Calculated properties

Formula	Space group	Case	Method	Calculated widest gap in the density of states around EF [eV]	Calculated occupied-unoccupied gap [eV]
BeCd₃Te₄	P4̄3m	zinc substituting for cadmium, site fraction 1/12	DFT-HSE06	2.045	2.045